Simulation summary

(3OH + H2O)/AlN(0001) with one adsorbate on each top-layer Al, surface O atom (bonded to Al, and to B of the adsorbate; level with the adsorbate-free surface's top heavy atom) beside intact adsorbed BCl3, adsorbed at a surface density of 1.00 × 10¹⁴ per cm² | HSE06 ΔSCF on r2SCAN+rVV10 geometries (remark: its lab check passed, but had no case like this; the slab has an unscreened polarization field; the surface is metastable, as it has a lower form; the slab's own field lowers the top's lines by roughly 0.55 eV against the substrate's; a bond of the surface opens) | O 1s binding energy (referenced to the vacuum level of the adsorbate-free surface, calibrated to one measured line) 535.67 eV
alpha-alumina (space group R-3c), zinc–germanium complex (Zn_Al–Ge_Al), charge +1, spin 1/2, about C1 symmetry, nucleus: O with 4 Al at 1.86 to 1.98 Å, 4.62 Å from the atom with the most spin | HSE | ¹⁷O principal hyperfine coupling constant (smallest in magnitude) 1.53 MHz | ¹⁷O HFC principal value A_ii (second largest in magnitude) 1.55 MHz | oxygen-17 hyperfine interaction tensor eigenvalue farthest from zero -13.3 MHz | core contribution to the ¹⁷O Fermi contact term 4.06 MHz
amorphous In-Ga oxide (In:Ga = 1:2), O atom (neighbours Ga at 1.85 Å (which has 4 O), Ga at 1.89 Å (4 O), Ga at 2.05 Å (5 O); 2.8 Å from the defect) at an O vacancy (charge +2; the missing O was bonded to 1 In and 2 Ga; nearest metals In at 2.1 Å, Ga at 2.2 Å, Ga at 2.4 Å, Ga at 3.0 Å and Ga at 3.7 Å), 1 eV broadening, energy scale calibrated to ZnO's measured peak | r2SCAN with half a core hole (remark: such values missed their lab check; a learned potential made the glass; includes a lasting rearrangement of the glass) | oxygen K-edge XAS onset (0.25 Mb cross-section threshold) 532.27 eV | center of mass of the O K-edge XAS spectrum between 528 and 548 eV 539.26 eV | energy of the 1st of 4 peaks in the oxygen K-edge X-ray absorption spectrum 535.0 eV | O K-edge NEXAFS peak energy (2nd peak out of 4) 539.5 eV | O K-edge absorption peak energy (3rd of 4 peaks) 541.6 eV | energy position of peak 4 of 4 in the O K-edge X-ray absorption near-edge structure 546.0 eV
a-In2O3, reaction In-O + NH3 → In-NH2 + H-O of one molecule with one In-O bond, one typical reaction site, bond length 2.16 Å, first shell of the attacked In: 6 O, of the leaving O: 4 In at 100°, 110° and 127° to the bond | rev-vdW-DF2 on r2SCAN+rVV10 geometries (remark: the same calculation in r2SCAN+rVV10 missed its lab check on reaction energies; a learned potential made the glass; other bonds change too; the search is unsure in glasses with a metal) | overall reaction energy from the free gas molecule and guest-free glass to the product (negative if downhill) 2.34 eV
AlSc (space group Pm-3m), potassium diffusion via vacancies, Sc-site substitutional–vacancy pair, vacancy also on the Sc site | RPBE on r2SCAN geometries (remark: not checked against measurements; the whole cell distorts, so it may depend on the cell's size; an upper bound; activation energies built on it missed their lab check) | barrier to long-range 3D migration 1.69 eV | highest transition-state energy among the impurity hops, referenced to the ground-state impurity–vacancy complex 1.05 eV
Rh (rhodium) (space group Fm-3m), foreign Sn atom on the (111) crystal face, Sn adatom attached to the close-packed B-type step (triangular microfacet) of unreconstructed vicinal (332), terrace width 12.3 Å, one Sn per 8.0 Å of step | GGA-PBEsol | height relative to the unrelaxed step edge 0.01 Å | lateral distance from the unrelaxed step edge (positive towards the lower terrace) 2.28 Å | minimum Sn-Rh distance 2.68 Å
amorphous InGaZnO4, Ga atom (with a share of the trapped electrons; neighbours O at 1.89, 1.92 and 2.00 Å; nearest metal Zn at 2.60 Å; 1.37 Å from the defect) at an O vacancy holding one H (charge -1; as H on metal; the missing O was bonded to 2 Ga and 1 Zn; nearest metals Ga at 1.4 Å, Zn at 1.9 Å, Ga at 2.3 Å, Ga at 3.0 Å and Zn at 3.4 Å) | HSE06 on r2SCAN geometries (remark: such values missed their lab check; a learned potential made the glass; it may ionize in a larger cell; metals trap two of the electrons, and in HSE06 such forms are almost never as stable as charge +1) | nuclear quadrupole coupling constant C_Q of ⁷¹Ga -19.9 MHz | asymmetry parameter of the nuclear quadrupole interaction 0.35
Eu-substituted polar orthorhombic HfO2 with Eu on 18.8% of cation sites and 4.69% of the O sites vacant to compensate it, σ = 0, Hf26Eu6O61 SQS (one configuration), monodomain, direction 1 = longest axis, direction 3 = +P defined from the fluorite structure | DFT-LDA (remark: not checked against measurements; the polar phase is strongly distorted; a more distorted form of the stress-free polar phase is lower) | stiffness coefficient C44 71 GPa | stiffness coefficient C55 65 GPa | stiffness coefficient C66 69 GPa
Si–O bond cleavage in SiH(CH3)2-OSiH3 (silylated oxide or low-k film cluster model) by OH⁻ in aqueous solution, plus 3 explicit H2O, etchant conc. 1 M, proceeding associatively | DLPNO-CCSD(T)/CBS//B3LYP-D4 plus ωB97M-V/SMD solvation (remark: this method missed its lab check) | Gibbs free energy of the reactant complex relative to the separated reactants at 25 °C 40.4 kJ/mol | G_rel of the 1st TS (forming Si–O bond, 25 °C, zero at separated reactants) 61.3 kJ/mol | G_rel of the intermediate (adduct, 25 °C, separated reactants as reference) 43.2 kJ/mol | Gibbs energy of the Si–O cleavage transition state (TS2) at 25 °C measured from the reactants at infinite separation 52.8 kJ/mol | G_rel of the product complex (25 °C, reference: infinitely separated reactants) 3.4 kJ/mol
bare monoclinic ZrO2(-111), O atom (bonded to N, and to Zr of the surface) of intact adsorbed N2O, coverage 0.75 per nm² | r2SCAN ΔSCF on r2SCAN+rVV10 geometries (remark: its lab check passed, but had no case like this) | initial-state term of ΔE_B(O 1s) relative to the substrate line 3.80 eV
vacancy of In beside an adatom of H in free-standing monolayer InSe | r2SCAN+rVV10 | q at E_F = E_VBM + E_g/2 0.00 e
amorphous In-Ga-Zn oxide (In:Ga:Zn = 1:1:2), Zn atom (bonded to 4 O; 3.97 Å from the defect) at interstitial H (charge +1; as a hydroxyl; nearest metals Ga at 2.5 Å, Zn at 2.6 Å, Ga at 2.7 Å, In at 2.7 Å and In at 2.8 Å) | HSE06 on r2SCAN geometries (remark: such values missed their lab check; a learned potential made the glass; includes a lasting rearrangement of the glass) | C_Q(⁶⁷Zn) 20.2 MHz
amorphous gallium zinc oxide with an atomic Ga:Zn ratio of 5:1, 13 non-hydroxyl O atoms (those within 4 Å of the defect) at interstitial H (charge -1; as a hydroxyl; nearest metals Ga at 2.5 Å, Ga at 2.5 Å, Ga at 2.5 Å, Zn at 2.6 Å and Ga at 3.2 Å) | r²SCAN (remark: not checked against measurements; a learned potential made the glass; metals trap two of the electrons; without the cell's charged background, about 0.2 eV higher per unit of positive charge) | average O 1s XPS binding-energy shift (initial-state approximation, referenced to the same atoms without the defect) -0.08 eV
reaction Si3H8* → SiH3SiHSiH3* + H* on Si-terminated CoSi2(111) precovered with 2.7 Me-amd per nm², 1.49 nm² cell, Me-amd: N,N'-dimethylacetamidinate | RPBE//rev-vdW-DF2 (remark: the layer has a lower arrangement that the search missed; the surface itself rearranges; the layer rearranges into a higher form than its reference, and a lower one may exist; the reactant is unbound in this method, so this means little) | activation energy from the adsorbed reactant 1.13 eV
thermal ALD of NiAl on Al/Ni-terminated NiAl(110) from Ni(dmap)2, then Al(C2H5)3, doses: 10 Pa for 2 s then 100 Pa for 10 s, with 5 s purges, dmap: 1-dimethylamino-2-propoxide | a mean-field microkinetic model on rev-vdW-DF2 (worse than guessing on published processes) (remark: this model missed its lab check; growth from the precursor alone may be false; the model has no sink for the precursor's carbon, so any that stays limits growth; no growth of NiAl, with solid Al2O3 favoured; that may be false, as this functional puts deposition too far uphill; the co-reactant alone keeps depositing its own metal; a gap in growth may be false, as a full layer can jam in the model) | net Al loading per cycle at T = 400 °C 0.90 atoms/nm² | net Ni loading per cycle at T = 400 °C 0.00 atoms/nm²
rutile titanium dioxide, nickel on the titanium site, total magnetic moment 1 μB for q = -1 and 2 μB for q = -2 | HSE (remark: depends on the cell's size; such barriers missed their lab check, and real ones can be far lower) | classical thermal barrier for electron capture from the 1D configuration-coordinate model, starting charge state -1 0.43 eV | non-radiative electron-capture barrier by Marcus theory, starting from charge state -1 0.46 eV
Ga2O3 (gallium oxide) (space group C2/m), cleavage along the (010) plane, β-gallia structure, lattice lengths ordered b < c < a, monoclinic angle β = 104°, cut between atomic planes spaced 1.52 Å, both surfaces exposing Ga and O | r²SCAN (remark: on a k-mesh that may miss the band edges) | computed energy gap E_g after rigid separation to a large distance 0.07 eV
ZnO (zinc oxide), zinc–nitrogen complex (Zn_i–N_O), charge +1, C1 symmetry, local vibrational mode: the highest of 3 found about its light atoms, mainly a stretch of Zn-N | r²SCAN (remark: its lab check passed, but had no case like this) | change in harmonic vibrational frequency on ¹⁵N labelling of the ¹⁴N atom of the defect -17.3 cm-1
F/Si0.5Ge0.5(100)-(2×1) at a coverage of one F on each dimer atom, etch step F2(g) → F (on a further Ge) + F (on the site's neighbour Si and a further Ge), with the surface's Si-Ge parted (the first reaction of F2 near the Si-Si back bond of (*Si)2SiF2; once the site has reacted with 1 F2), near the site: one Si that starts bonded to Si at 2.33, Ge at 2.39, Ge at 2.39 and Ge at 2.40 Å, 1.22 nm² cell | rev-vdW-DF2//r2SCAN+rVV10 (remark: not checked against measurements; one random arrangement of the alloy) | pre-reaction adsorption energy (negative = favorable) -0.14 eV | E(product) − E(separated reactants) -4.80 eV
clean Ru(0001) surface, band of the antisymmetric N-C stretch of CH3 bonded to N (mixed with the rock of CH3 bonded to N; one mode per cell) at the reacting site before the step NMe2* + H* → HNMe2 (earlier: HNMe2 dissociates at a bond to H), cell area 1.0 nm² | r2SCAN+rVV10 | average interatomic distance in the bonds that stretch 1.463 Å | Cartesian interatomic force constant along the bond 18.4 eV/Å² | relative weight of the specified vibration in the band 54 %
formation of H2O and Al(OH)2(OPH2)(H2O) from H2O2 and Al(OH)2(PH2)(H2O) in aqueous solution, 1 M in pure H2O, no dissociation, no explicit solvent waters | PBE0-D3(BJ)/SMD//B3LYP-D4 (remark: checked against only a few measurements) | reaction free energy at 25 °C -393.4 kJ/mol
CH3CH2I on Mo(110) precovered with 1.7 ethylbenzene molecules per nm², 1.75 nm² cell, PhEt: ethylbenzene | RPBE//rev-vdW-DF2 (remark: the same calculation in rev-vdW-DF2 missed its lab check on clean surfaces; the search may have missed a lower arrangement of the layer) | energy of adsorption (negative = exothermic) -0.24 eV
gas-phase ion-pair formation e⁻ + Mo(vtms)(CO)5 → Mo(CO)5⁻ + SiMe3(vinyl)⁺ + e⁻, vtms: vinyltrimethylsilane | r2SCAN-D4//ωB97X-D3(BJ) (remark: not checked against measurements) | thermochemical reaction threshold ΔE(0 K) 7.87 eV
interstitial F at the (112)[1-10] symmetric tilt grain boundary in θ-CuAl2, 1.21 solute atoms per nm² | RPBE (remark: not checked against measurements; may include another fault beside the boundary; a lower structure may exist) | E_seg (best site, relative to the matching site in bulk CuAl2, negative if bound) -0.28 eV
γ-InSe (R3m) with Si on 2% of the In sites (3.4×10²⁰ cm⁻³), bulk layered crystal, periodic array of neutral dopants, site beside 3 Se and 1 In (in its layer's lower half, along z), at the undoped r2SCAN+rVV10 lattice, site symmetry 3m, no spin-orbit coupling | r2SCAN on r2SCAN+rVV10 geometries (remark: the same calculation in HSE06 missed its lab check; another form is close in energy, and other methods may prefer it) | increase in the optical gap ΔE_g,opt (undoped host, rigid bands, equal electron density) 0.831 eV | optical effective mass of the undoped host in the rigid-band approximation at the same electron concentration 0.314 mₑ | unscreened plasma energy E_p for an equal density of conduction electrons in the frozen band structure of the undoped crystal 1.22 eV
gaseous BH(tBu)2, name: bis(tert-butyl)borane | binary-encounter-Bethe (BEB) theory on Hartree-Fock orbitals with an ωB97M-V threshold (remark: not checked against measurements) | total cross section for ionization by electron impact at 70 eV 23.4 Å² | total cross section for ionization by electron impact at 100 eV 22.8 Å² | total cross section for ionization by electron impact at 200 eV 18.0 Å² | total cross section for ionization by electron impact at 500 eV 10.5 Å² | total cross section for ionization by electron impact at 1000 eV 6.34 Å²
gas-phase dissociative ionization e⁻ + VHEt3 → VHEt2 + C2H5⁺ + 2 e⁻ | ωB97M-V//ωB97X-D3(BJ) (remark: not checked against measurements) | thermochemical reaction threshold ΔE(0 K) 9.72 eV
initially bare TiN(100), then modified (N replaced by 3 F: 5.6 per nm²), recoil ejection of TiF from the surface, kick along the outward normal to the group TiF as a whole, which has 1 Ti-N and 3 Ti-F bonds to the surface and whose Ti lies 0.74 Å below the highest atom, 0.71 nm² cell at 0 K | PBEsol on r2SCAN geometries (remark: not checked against measurements) | ΔE for removal of neutral TiF to infinity (all atoms frozen) 9.14 eV
Ge(GeH3)3-H + ClO⁻ reaction (aqueous Ge–H oxidation, Ge cluster model), single-step oxidation in 1 M etchant, 3 extra water molecules treated explicitly | LC-ωPBE-D3(BJ)/SMD//B3LYP-D4 (remark: this method missed its lab check; B3LYP-D4 and ωB97M-V disagree, so the saddle may be misplaced; only the oxidant's O transfer was searched, and its Cl transfer may be much faster; ωB97M-V's barriers for Ge and SiGe are far above those from measured etch rates) | Δ‡G at 25 °C (greatest increase from the reactants or any preceding local minimum) 130.0 kJ/mol | log10 of the Eyring rate constant per bond (s⁻¹) at 25 °C and 1 M etchant -10.0
reaction 49/13 ZrAl3(s) + Zr(N(CH3)2)3Cp(g) → 27/13 Al4C3(s) + 3 AlN(s) + 62/13 ZrC(s) + 23/2 H2(g) | r2SCAN+rVV10//rev-vdW-DF2 (remark: this method missed its lab check, putting depositions too far uphill) | electronic energy change of the reaction, ΔE -9.88 eV | Gibbs free energy change at 200 °C for gaseous reactants and products each at 1 bar -17.55 eV | Gibbs free energy change at 300 °C for gaseous reactants and products each at 1 bar -18.59 eV | Gibbs free energy change at 400 °C for gaseous reactants and products each at 1 bar -19.66 eV
substitutional In at the Mo site 4.6 Å below the Mo/Si-terminated (110) surface of tetragonal MoSi2 | rev-vdW-DF2 (remark: this method missed its lab check on pure metals) | formation energy of substitutional In at the Mo site relative to InH3(g) − 3/2 H2(g) and Mo(s) 2.84 eV
monoclinic hafnium oxide, titanium–strontium complex (Ti_Hf–Sr_Hf), most favourable atomic arrangement for each defect charge | r²SCAN (remark: not checked against measurements) | min eig(P_ij), elastic dipole tensor, q = -2, E_F − E_VBM = 0 (positive for expansion) 7.3 eV | middle of the three eigenvalues of the elastic dipole P, charge state q = -2, Fermi level pinned at the VBM, P > 0 for expansion 12.3 eV | highest principal component of the elastic dipole tensor, P_max (charge state -2, Fermi level at the valence band maximum, positive for expansion of the host) 25.7 eV